First-principles data

1. initially bare amorphous InGaZnO4, after adsorbing 6.0 HCl per nm², reaction HCl(g) → HCl(surface, split or whole), 1.16 nm² cell: HSE06//r²SCAN+rVV10 (remark: not checked against measurements; a rebuilt layer, which a real surface needn't reach; one patch of a glass that a learned potential made) integral reaction energy at this coverage, averaged from zero coverage -1.64 eV, mean reaction energy between 3.4 nm⁻² and this coverage -1.14 eV
2. lutetium monosilicide (Cmcm), no deviation from stoichiometry: PBEsol + transition-state theory with r²SCAN vibrations (remark: the same calculation in r2SCAN missed its lab check on diffusion in compounds; a lower path may exist) E<sub>a</sub>(Lu, ∥ c, 300 °C) for net transport, non-tracer 4.51 eV, base-10 logarithm of the net-transport diffusion coefficient of lutetium along [001], as distinct from its tracer value, in cm²/s at 100 °C -61.8, base-10 logarithm of the net-transport diffusion coefficient of lutetium along [001], as distinct from its tracer value, in cm²/s at 300 °C -40.5, base-10 logarithm of the net-transport diffusion coefficient of lutetium along [001], as distinct from its tracer value, in cm²/s at 400 °C -34.6
3. diamond cubic Si (Fd-3m), Sb on Si's site next to a vacancy of Si, charge 0, spin 1/2, about Cs symmetry, nucleus: Si with 3 Si at 2.34 to 2.35 Å and 1 Sb at 2.59 Å, 6.02 Å from the atom with the most spin: PBEsol on HSE06 geometries (remark: the ground state is unsure) integrated spin magnetization in the atom's Voronoi volume 0.036 electrons
4. OH-terminated amorphous TiO<sub>2</sub> (4.1 OH nm⁻²), reaction MoCl5 → MoCl4* + Cl* at a full inhibitor layer of (dimethylamino)trimethylsilane (bound by SiMe3(NMe2) + H* → SiC3H9* + C2H7N; 3.4 per nm²), less one molecule per cell,, surface cell area 1.46 nm²: HSE06-D3(BJ)//r²SCAN+rVV10 (remark: not checked against measurements; from a constrained structure, not a true saddle; one patch of a glass that a learned potential made) apparent activation energy relative to the separated reactants -0.83 eV, activation barrier relative to the adsorbed state 0.23 eV, transition-state energy difference between the inhibited and uninhibited surfaces (inhibited − uninhibited, each at its best site) 0.74 eV
5. clean TiN (100) facet, reaction Ru(tmm)(CO)3 → Ru(tmm)(CO)2* + CO* (Ru(tmm)(CO)3 = tricarbonyl(trimethylenemethane)ruthenium) at a full inhibitor layer of ethanol (bound by EtOH → C2H5O* + ½ H2; 6.7 per nm²), less one molecule per cell,, surface cell area 1.78 nm²: rev-vdW-DF2//r²SCAN+rVV10 (remark: not checked against measurements) apparent activation energy relative to the separated reactants 1.48 eV, activation barrier relative to the adsorbed state 1.97 eV, transition-state energy difference between the inhibited and uninhibited surfaces (inhibited − uninhibited, each at its best site) 1.77 eV, reaction energy to the adsorbed products, relative to the separated reactants 1.30 eV
6. wurtzite gallium nitride (P6<sub>3</sub>mc), Ca<sub>Ga</sub> center, total magnetic moment 1 μB for q = 0 and 0 μB for q = -1: HSE06 (remark: such barriers missed their lab check, and real ones can be far lower) classical electron capture barrier at charge 0 from the configuration coordinate diagram 1.63 eV
7. gaseous Ta(NtBu)Br, name: bromo(tert-butylimido)tantalum: r²SCAN-D4//ωB97X-D3(BJ) (remark: not checked against measurements) vertical detachment energy (VDE) of the anion 1.83 eV
8. the gas-phase ligand exchange TiF4 + SiH2Cl2 → TiClF3 + SiH2ClF: transition-state theory with Eckart tunneling on r²SCAN-D4//ωB97X-D3(BJ) (remark: not checked against measurements) log10 of the high-pressure-limit rate constant (cm³ molecule⁻¹ s⁻¹) at 100 °C -22.5, log10 of the high-pressure-limit rate constant (cm³ molecule⁻¹ s⁻¹) at 200 °C -20.8, log10 of the high-pressure-limit rate constant (cm³ molecule⁻¹ s⁻¹) at 300 °C -19.6, log10 of the high-pressure-limit rate constant (cm³ molecule⁻¹ s⁻¹) at 400 °C -18.8
9. otherwise clean Si(001)-2×1 in which one Sn atom sits in the nearest like top site that has no bond to the site, reaction Cl* + H* → HCl(g) (recombinative desorption) at neighbouring atoms of two dimers in one row (Si-Cl and Si-H), 2.36 nm² supercell: transition-state theory on rev-vdW-DF2//r²SCAN+rVV10 (remark: r2SCAN+rVV10 missed its lab check on barriers; a state with two lone dangling bonds may have a lower, spin-polarized form; the products lie above the transition state; the saddle may be that of another motion) base-10 logarithm of the barrier-crossing rate constant in s⁻¹ at 400 °C -0.6, base-10 logarithm of the barrier-crossing rate constant in s⁻¹ at 600 °C 2.9, base-10 logarithm of the barrier-crossing rate constant in s⁻¹ at 800 °C 5.1, base-10 logarithm of the barrier-crossing rate constant in s⁻¹ at 1000 °C 6.6
10. gas-phase oxidative addition RhCp + H2O → RhHCp(OH): PW6B95-D3(BJ)//ωB97X-D3(BJ) (remark: the same calculation in ωB97M-V missed its lab check on activation energies) Δ‡H at 298 K (triplet PES, referenced to separated reactants) 48.4 kJ/mol
11. Si(NH<sub>2</sub>)<sub>3</sub>-NH<sub>2</sub> + H<sub>3</sub>O⁺ acid hydrolysis reaction in water (Si–N cleavage, silicon nitride cluster model), 3 added explicit waters, c(etchant) = 1 mol/L, along the associative path: ωB97M-V/SMD//B3LYP-D4 (remark: this method missed its lab check) reactant-complex free energy at 25 °C, referenced to the free reactants -26.4 kJ/mol, relative Gibbs energy of TS1 (Si-O formation, 25 °C, separated reactants taken as zero) -3.5 kJ/mol, G<sub>rel</sub> of the 1st intermediate (adduct, T = 25 °C, referenced to separated reactants) -17.5 kJ/mol, Gibbs free energy change from the isolated reactants to the second transition state (involving 3 H transfers) at 25 °C -4.8 kJ/mol, Gibbs free energy of the second intermediate (adduct) relative to the separated reactants at 25 °C -91.0 kJ/mol, G(TS3, Si-N breaking) − ΣG(isolated reactants) at 25 °C -52.1 kJ/mol
12. molybdenum (Im-3m), Nb solute–vacancy exchange jump into a neighboring Mo site, d = 2.73 Å, Δ(x, y, z) = (0.5, 0.5, 0.5) in fractional coordinates: RPBE (remark: not checked against measurements) forward hop barrier 1.11 eV
13. methylated amorphous SiO<sub>2</sub> with 2.8 Si-CH<sub>3</sub>/nm² and 1.4 OH/nm² (model of SiOCH), reaction O-H* + HfCl4 → O-HfCl3* + HCl, cell footprint 1.45 nm², gas pressure set to 10 Pa: transition-state theory on rev-vdW-DF2//r²SCAN+rVV10 (remark: this method missed its lab check on sticking probabilities; one patch of a glass that a learned potential made; the slab may have a lower form) activation energy of the reaction from the adsorbed state, from the local Arrhenius slope at 250 °C 0.46 eV, log10[k(250 °C)/s⁻¹] for the adsorbed precursor state reacting 8.0, decadic logarithm of the reverse reaction rate constant, k in s⁻¹, at 250 °C 9.3, log10 of the fraction of impinging molecules that react at 250 °C -2.0
14. gas-phase dissociative electron attachment e⁻ + As(OMe)3 → As(OMe)2 + OCH3⁻: CCSD(T)//ωB97X-D3(BJ) (remark: not checked against measurements) reaction threshold energy from thermochemistry at 0 K 1.89 eV
15. clean (110) surface of tungsten, Cl atom (in ClSi; bonded to Si) of reacted Si2Cl6 (split into ClSi (on W), Cl2Si (on W) and 3 × Cl (on W)), coverage = 0.88/nm2: PBEsol ΔSCF on r²SCAN+rVV10 geometries (remark: not checked against measurements; other products may be lower) BE(Cl 2p3/2) + Φ(adsorbate-free surface) − BE(Cl 2p3/2, Cl bonded to Si in Si<sub>2</sub>Cl<sub>6</sub> gas) -2.46 eV
16. monoclinic hafnium oxide, C<sub>i</sub> center, charge +1, spin 1/2, about C1 symmetry, nucleus: O with 1 C at 1.41 Å and 3 Hf at 2.16 to 2.32 Å, 1.41 Å from the atom with the most spin: HSE06 p contribution to the site's PAW-sphere spin magnetisation 0.054 electrons
17. the reaction Al(N(CH3)2)(EtCp)* → Al(EtCp)* + N(CH3)2* on Al/Ir-terminated IrAl(110): rev-vdW-DF2 (remark: the barrier may be far too high, as the path may not begin at the reactant's lowest pose) Al–N distance in the transition state, breaking bond 2.78 Å, magnitude of the imaginary frequency at the transition state in the rigid-slab approximation 147 1/cm, net Bader charge of the adsorbate at the transition state 0.51 e, zero-point vibrational energy correction to the forward reaction barrier 0.02 eV
18. isolated neutral Ba–Ba atom pair, lowest-energy electronic solution found, classical scattering integral over the repulsive part of the pair potential, energy as E<sub>CM</sub>: scalar-relativistic PBE0 (remark: not checked against measurements) momentum-transfer cross section at 100 eV 6.99 Å², momentum-transfer cross section at 300 eV 4.18 Å², momentum-transfer cross section at 1000 eV 2.20 Å², momentum-transfer cross section at 3000 eV 1.15 Å²
19. gaseous LaCl3(OH2)⁺, doublet, cation of: aquatrichlorolanthanum: ωB97X-D3(BJ) E<sub>ZPE</sub> 0.746 eV, largest harmonic wavenumber 3852 1/cm
20. β-Si3N4(0001) with 6.0 NH2 and 6.0 NH per nm², band of the symmetric N-H stretch of weakly hydrogen-bonded NH2 bonded to Si (4 modes per cell) at the reacting site before the step N-H* + Hf(MeCp)2Me(OMe) → N-Hf(MeCp)2(OMe)* + CH4, 1.5 nm² cell: GGA-PBEsol mean length of the bonds involved in the stretch 1.023 Å
21. (0001) face of graphite, one impact of a neutral 30 eV Ar atom, normal impact, aim point at in-plane distances of 0.08 and 1.36 Å from two outermost-layer C atoms, sample at 0 K, depths referenced to the topmost host atom, negative outward: r²SCAN molecular dynamics (remark: one trajectory, not a mean) total kinetic energy of the slab atoms after 1.1 fs 0.00 eV, total kinetic energy of the slab atoms after 6.5 fs 0.00 eV, total kinetic energy of the slab atoms after 12 fs 0.05 eV, total kinetic energy of the slab atoms after 17.9 fs 1.30 eV, total kinetic energy of the slab atoms after 22.5 fs 5.14 eV, total kinetic energy of the slab atoms after 29.4 fs 11.39 eV
22. 4L-MoS<sub>2</sub> (AbA BcB CaC AcA), bottom-up stacking notation, uppercase anions: HSE06 on r²SCAN+rVV10 geometries (remark: not checked against measurements) computed electronic band gap 1.49 eV
23. adsorbed acetylacetonato complex RuO(acac) on Ru(10-15), acac: acetylacetonate: rev-vdW-DF2 minimum Ru(ads)-Ru(surf) bond distance 2.49 Å, shortest C–Ru bond length between adsorbate and surface 2.26 Å, shortest O–Ru bond length between adsorbate and surface 1.97 Å, d<sub>max</sub>(C-C) within the adsorbate 1.51 Å, maximum Ru-O bond length within the adsorbate 2.05 Å, maximum C-O bond length within the adsorbate 1.34 Å
24. neutral B atom interacting with a neutral Rb atom in vacuum, lowest state found, referenced to the free atoms: scalar-relativistic MP2 (remark: not checked against measurements) energy relative to the separated atoms at R = 0.125 Å 8776.6 eV, energy relative to the separated atoms at R = 0.15 Å 6333.2 eV, energy relative to the separated atoms at R = 0.2 Å 3650.4 eV, energy relative to the separated atoms at R = 0.25 Å 2345.7 eV, energy relative to the separated atoms at R = 0.3 Å 1619.0 eV, energy relative to the separated atoms at R = 0.35 Å 1139.3 eV